First-principles data

PW91 gives the Fe-Co-Au compound Fe₂Co₃Au₃ (space group Pmmm, no. 47) (external pressure of 4 GPa) a net moment of 1.38 μB/atom.
DFT (r2SCAN) predicts that the Nb-Mo compound NbMo (space group Cmmm, no. 65) has a volume of 16.7 Å³/atom.
DFT (PBEsol) predicts that Ru5Cu3 (space group Im-3m) has a net moment of 0.36 μB/atom.
LAK gives tin silicide (SnSi₁₁) (space group Cm, no. 8) a mean electron mass of 0.30 m_e.